{"formula": "IGZO (InGaZnO4)", "sg": "P2/m", "case": "Zn_In center, Ga and Zn ordered in rows, charge 0, spin 1/2, on the In site with 6 O at a mean 2.19 Å, about C2h symmetry, nucleus: O with 2 Zn at 2.00 to 2.04 Å and 2 In at 2.18 Å, with the most spin, mean of 4 alike", "xc": "hybrid DFT (HSE06)", "¹⁷O isotropic hyperfine coupling constant [MHz]": -23.7, "axial component of the ¹⁷O hyperfine tensor, (A∥ − A_iso)/2 [MHz]": -31.8, "CQ(¹⁷O) [MHz]": -3.72, "η_EFG": 0.10, "net unpaired spin inside the atomic Voronoi polyhedron [electrons]": 0.196, "s-projected spin magnetization within the atom's PAW sphere [electrons]": 0.004}
{"formula": "hafnium oxide (HfO2)", "sg": "Pca21", "case": "O_i center, charge +1, spin 1/2, about C1 symmetry, nucleus: O with 3 Hf at 2.06 to 2.15 Å, 2.55 Å from the atom with the most spin", "xc": "r²SCAN on HSE06 geometries", "remark": "this charge is never the stable one; the electron may be partly the host's own; in a test radical the isotropic part was over 25% off the all-electron value", "¹⁷O isotropic hyperfine coupling constant [MHz]": -10.6, "axial component of the ¹⁷O hyperfine tensor, (A∥ − A_iso)/2 [MHz]": -7.89}
{"formula": "α-quartz silica", "sg": "P3221", "case": "Ga_Si center, charge 0, spin 1/2, about C1 symmetry, nucleus: O with 1 Si at 1.60 Å and 1 Ga at 1.77 Å, 2.79 Å from the atom with the most spin", "xc": "hybrid DFT (HSE06)", "remark": "HSE06, which gave the structure, may spread the hole too far", "¹⁷O isotropic hyperfine coupling constant [MHz]": -8.56, "axial component of the ¹⁷O hyperfine tensor, (A∥ − A_iso)/2 [MHz]": -7.63, "CQ(¹⁷O) [MHz]": -4.92, "η_EFG": 0.27, "net unpaired spin inside the atomic Voronoi polyhedron [electrons]": 0.042, "s-projected spin magnetization within the atom's PAW sphere [electrons]": 0.001}
{"formula": "ordered Hf0.5Zr0.5O2", "sg": "Pc", "case": "C_O center, polar orthorhombic phase, Hf and Zr in alternate (001) planes, charge +1, spin 1/2, on the O site with 2 Hf and 2 Zr at a mean 2.19 Å, about C1 symmetry, nucleus: O with 2 Hf at 2.13 to 2.23 Å and 2 Zr at 2.15 to 2.24 Å, 2.79 Å from the atom with the most spin", "xc": "DD-PBE0 on HSE06 geometries", "remark": "this charge is never the stable one", "¹⁷O isotropic hyperfine coupling constant [MHz]": -7.91, "axial component of the ¹⁷O hyperfine tensor, (A∥ − A_iso)/2 [MHz]": -2.91, "CQ(¹⁷O) [MHz]": -1.14, "net unpaired spin inside the atomic Voronoi polyhedron [electrons]": 0.019}
{"formula": "theta-alumina", "case": "V_Al-V_O pair, charge +2, spin 3/2, on the Al site with 4 O at a mean 1.77 Å and the O site with 3 Al at a mean 1.83 Å, about Cs symmetry, nucleus: O with 2 Al at 1.90 to 1.91 Å, with the most spin", "xc": "DD-PBE0 on HSE06 geometries", "remark": "the ground state is unsure", "¹⁷O isotropic hyperfine coupling constant [MHz]": -17.3, "axial component of the ¹⁷O hyperfine tensor, (A∥ − A_iso)/2 [MHz]": -45.0, "CQ(¹⁷O) [MHz]": -16.0, "net unpaired spin inside the atomic Voronoi polyhedron [electrons]": 0.933}
{"formula": "monoclinic ZrO2", "sg": "P21/c", "case": "vacancy of O, charge +1, spin 1/2, on the O site with 3 Zr at a mean 2.09 Å, about C1 symmetry, nucleus: O with 4 Zr at 2.10 to 2.28 Å, 4.98 Å from the atom with the most spin", "xc": "DD-PBE0 on HSE06 geometries", "¹⁷O isotropic hyperfine coupling constant [MHz]": -5.79, "axial component of the ¹⁷O hyperfine tensor, (A∥ − A_iso)/2 [MHz]": -1.26, "net unpaired spin inside the atomic Voronoi polyhedron [electrons]": 0.009}
{"formula": "zinc oxide (ZnO)", "case": "V_O-V_Zn pair, charge +1, spin 1/2, about C1 symmetry, nucleus: O with 3 Zn at 1.89 to 1.90 Å, 3.5 Å from the atom with the most spin", "xc": "PBEsol on HSE06 geometries", "¹⁷O isotropic hyperfine coupling constant [MHz]": -5.14, "axial component of the ¹⁷O hyperfine tensor, (A∥ − A_iso)/2 [MHz]": -11.8, "CQ(¹⁷O) [MHz]": 2.48, "net unpaired spin inside the atomic Voronoi polyhedron [electrons]": 0.078}
{"formula": "zircon-type hafnium silicate", "case": "V_Si center, charge -2, spin 1, about C2 symmetry, nucleus: O with 1 Si at 1.62 Å and 2 Hf at 2.25 to 2.27 Å, 2.22 Å from the atom with the most spin, mean of 2 alike", "xc": "r²SCAN on HSE06 geometries", "remark": "this charge is never the stable one; in a test radical the isotropic part was over 25% off the all-electron value", "¹⁷O isotropic hyperfine coupling constant [MHz]": -40.5, "axial component of the ¹⁷O hyperfine tensor, (A∥ − A_iso)/2 [MHz]": -7.36}
{"formula": "rutile (titanium dioxide)", "case": "Al_Ti center, charge +1, spin 1, about Cs symmetry, nucleus: O with 1 Al at 1.95 Å and 2 Ti at 2.15 Å, with the most spin, mean of 2 alike", "xc": "hybrid DFT (HSE06)", "¹⁷O isotropic hyperfine coupling constant [MHz]": -25.6, "axial component of the ¹⁷O hyperfine tensor, (A∥ − A_iso)/2 [MHz]": -65.0, "CQ(¹⁷O) [MHz]": -14.1, "η_EFG": 0.08, "net unpaired spin inside the atomic Voronoi polyhedron [electrons]": 0.874, "s-projected spin magnetization within the atom's PAW sphere [electrons]": 0.013}
{"formula": "alpha-quartz GeO2", "sg": "P3121", "case": "vacancy of O next to interstitial H, charge 0, spin 1/2, about C1 symmetry, nucleus: O with 2 Ge at 1.73 to 1.78 Å, 3.97 Å from the atom with the most spin", "xc": "hybrid DFT (HSE06)", "remark": "this charge is never the stable one", "¹⁷O isotropic hyperfine coupling constant [MHz]": -62.7, "axial component of the ¹⁷O hyperfine tensor, (A∥ − A_iso)/2 [MHz]": -10.5, "CQ(¹⁷O) [MHz]": -6.94, "η_EFG": 0.55, "net unpaired spin inside the atomic Voronoi polyhedron [electrons]": 0.062, "s-projected spin magnetization within the atom's PAW sphere [electrons]": 0.007}
{"formula": "beta-Ga2O3", "sg": "C2/m", "case": "F on O's site next to a vacancy of Ga, charge +1, spin 3/2, on the Ga site with 4 O at a mean 1.84 Å and the O site with 3 Ga at a mean 1.91 Å, about Cs symmetry, nucleus: O with 3 Ga at 2.01 to 2.06 Å, 3.03 Å from the atom with the most spin", "xc": "r²SCAN on HSE06 geometries", "remark": "the ground state is unsure; in a test radical the isotropic part was over 25% off the all-electron value", "¹⁷O isotropic hyperfine coupling constant [MHz]": -33.0, "axial component of the ¹⁷O hyperfine tensor, (A∥ − A_iso)/2 [MHz]": -41.0}
{"formula": "sinoite (disilicon dinitride oxide)", "case": "Sb_Si center, charge 0, spin 1/2, about C1 symmetry, nucleus: O with 1 Si at 1.64 Å and 1 Sb at 1.98 Å, 1.98 Å from the atom with the most spin", "xc": "DD-PBE0 on HSE06 geometries", "¹⁷O isotropic hyperfine coupling constant [MHz]": -119, "axial component of the ¹⁷O hyperfine tensor, (A∥ − A_iso)/2 [MHz]": -38.3, "CQ(¹⁷O) [MHz]": 4.42, "net unpaired spin inside the atomic Voronoi polyhedron [electrons]": 0.224}